First-principles data

crystal	symmetry	system	functional	remark	result
carbon (C)	Fd-3m, cubic	Mg_C–V_C pair, charge -1, spin 3/2, about C2h symmetry, nucleus: C with 4 C at 1.54 to 1.55 Å, 2.42 Å from the atom with the most spin, mean of 4 alike	DFT-HSE06	the ground state is unsure	¹³C Fermi contact term a 7.96 MHz; dipolar part of the ¹³C hyperfine interaction, (A∥ − A_iso)/2 1.43 MHz; Voronoi atomic spin population ρ 0.030 electrons; atomic s spin population ρ_s (PAW sphere) 0.004 electrons; integrated p spin density inside the atomic PAW sphere 0.020 electrons
4H-silicon carbide	P63mc, hexagonal	As_Si–Si_C pair, 4H polytype, charge 0, spin 1/2, on the hexagonal site of C and the quasi-cubic site of Si, about Cs symmetry, nucleus: C with 4 Si at 1.87 to 1.90 Å, 3.38 Å from the atom with the most spin	DD-PBE0 on HSE06 geometries	this charge is never the stable one	¹³C Fermi contact term a 31.3 MHz; dipolar part of the ¹³C hyperfine interaction, (A∥ − A_iso)/2 0.42 MHz; Voronoi atomic spin population ρ 0.008 electrons
ordered Hf0.5Zr0.5O2	Pc, monoclinic	C_O–Y_Hf pair, polar orthorhombic phase, Hf and Zr in alternate (001) planes, charge 0, spin 1/2, on the O site with 2 Hf and 2 Zr at a mean 2.19 Å, about C1 symmetry, nucleus: C with 1 O at 1.43 Å, 2 Zr at 2.22 to 2.25 Å, 1 Hf at 2.41 Å and 1 Y at 2.61 Å, part of the defect and with the most spin	DFT-HSE06	this charge is never the stable one	¹³C Fermi contact term a 59.8 MHz; dipolar part of the ¹³C hyperfine interaction, (A∥ − A_iso)/2 63.8 MHz; Voronoi atomic spin population ρ 0.660 electrons; atomic s spin population ρ_s (PAW sphere) 0.020 electrons; integrated p spin density inside the atomic PAW sphere 0.344 electrons